Computed values

- TiCoGe (P63mc), (10-10) surface, 10.3 Å film: HSE06 (remark: doubtful: it includes the strain energy of another functional's geometry) surface energy 2.5 J/m²
- monoclinic AgCaGe2 (010) surface (P2_1/m, #11), 8.5-Å-thick slab: PBEsol calculated band gap 0.0 eV
- tetragonal Pt3Ru4 (I4/mmm, #139), neutral Ru vacancy (V_Ru) (site 2 of 2), 35-atom supercell, Ru-rich conditions: r²SCAN+D3(BJ)-ATM (remark: doubtful: it includes the strain energy of another functional's geometry) formation energy 2.4 eV
- hexagonal ScLuY2O6 (P-6m2, #187): MACE-MPA-0 (machine-learned potential) volume 14 Å³ per atom
- monoclinic Sn2Au3Pd4 (001) surface (C2/m, #12), 8.4-Å-thick slab: PET-OMAD-S (machine-learned potential) surface energy 1.3 J/m²
- tetragonal NiMgSi (100) surface (P4/nmm, #129), 9.6-Å-thick slab: r2SCAN work function 4.3 eV
- tetragonal NbTa4 (I4/m, #87), neutral Ta-on-Nb antisite defect (Ta_Nb), 25-atom host supercell: TM density of states within about 0.4 eV of the Fermi level 1.339 states/eV per atom
- tetragonal Al4Ni2CoTi (P4/mmm, #123), neutral Co-on-Al antisite defect (Co_Al), 32-atom simulation cell, with respect to the elemental phases: SevenNet-0 (machine-learned potential) formation energy 0.3 eV
- tetragonal Al3AsSb2 (I-4m2, #119): r2SCAN electron effective mass 0.19 electron masses
- CaCO3-IIIb (010) surface, 12.1-Å-thick slab: HSE06 calculated band gap 6.4 eV
- orthorhombic CoIr (010) surface (Pnma, #62), 8.4-Å-thick slab: PBEsol surface energy 2.6 J/m²
- tetragonal In2ZnLa3 (110) surface (P4/mmm, #123), 5.3-Å-thick slab: HSE03+SOC work function 2.9 eV
- orthorhombic AgPdPtMg (Pmmm, #47), neutral Ag-on-Pt antisite defect (Ag_Pt), 32-atom simulation cell, with respect to the elemental phases: PBEsol formation energy 0.2 eV
- tetragonal Ga2CuAsTe2 (100) surface (I-4m2, #119), 8.3-Å-thick slab: r2SCAN ionization energy 4.1 eV
- BaZn2Sb2 (P-3m1): HSE06 (remark: doubtful: it includes the strain energy of another functional's geometry) formation energy -0.6 eV per atom
- cubic Cu4TaMg (F-43m, #216): r2SCAN density of states within about 0.4 eV of the Fermi level 0.629 states/eV per atom